{"formula": "amorphous SiO2 with a surface F coverage of 4.1 nm⁻²", "case": "etch step (*O)2SiF2 + HF(g) + HF(g) → (*O)SiF3 + *OH + HF(g) (HF breaking the Si-O back bond, with a second HF as the proton's relay), reacting Si: initial d(Si-F) = 1.56, 1.58 Å, d(Si-O) = 1.60, 1.61 Å, 1.61 Å bond broken, 1.45 nm² supercell", "xc": "transition-state theory on HSE06-D3(BJ)//r2SCAN+rVV10 with a CCSD(T) cluster correction", "remark": "r2SCAN+rVV10 missed its lab check on barriers; a lower adsorbed state, with the proton already passed, may exist; one patch of a glass that a learned potential made; one site of one small amorphous model; the surface is metastable, as it has a lower form", "log10(k/s⁻¹) for barrier crossing from the adsorbed state at 25 °C": -2.4, "log10(k/s⁻¹) for barrier crossing from the adsorbed state at 250 °C": 3.6, "log10(k/s⁻¹) for barrier crossing from the adsorbed state at 600 °C": 6.7}
{"formula": "underdense amorphous InGaZnO4 of density 5.24 g/cm³", "case": "Zn atom (neighbours O at 1.93, 1.94 and 1.99 Å; H at 1.72 Å; nearest metal Zn at 2.88 Å; 1.72 Å from the defect) at an O vacancy holding two H (charge 0; as two H on metals; the missing O was bonded to 2 In and 2 Zn; nearest metals Zn at 2.1 Å, In at 2.2 Å, Zn at 2.6 Å, In at 3.2 Å and Ga at 3.4 Å)", "xc": "LAK on r2SCAN geometries", "remark": "such values missed their lab check; a learned potential made the glass; includes a lasting rearrangement of the glass", "C_Q(⁶⁷Zn) [MHz]": 16.3, "asymmetry parameter η of the electric field gradient tensor": 0.85}